Computed values

| Formula | Symmetry | Case | Theory | EA [eV] |
|---|---|---|---|---|
| (001)-oriented ordered Sn0.2Ge0.4Si0.4 surface | C2/m | 11.0 Å thick hydrogen-passivated film | N12 | 3.51 |
| PtSnSe | Pca21 | (100) surface, 12.5 Å film | hybrid DFT (HSE06) | 4.58 |
| (001)-oriented Tl2RuCl2Br4 surface | C2/m | 11.7-Å-thick slab | hybrid DFT (HSE06) | 5.32 |
| PbO2 | Pnma | (001) surface, 11.3 Å film | DFT (r2SCAN) | 7.46 |
| (100)-oriented melilite-type Be2Nd2SiO7 surface | - | 3.7-Å-thick slab | hybrid DFT (HSE06) | 1.61 |
| Ra2PbTeO6 | Fm-3m | (110) surface, 6.2 Å film | DFT (r2SCAN) | 2.39 |
| Sb2SeTe2 | C2/m | 2D form, 2 monolayers | DFT (LDA) | 4.55 |
| RbAgS3 | - | (001) film, about 10 Å thick (on the ordered crystal's own axes), with Te for the outermost S | DFT (PBEsol) | 3.48 |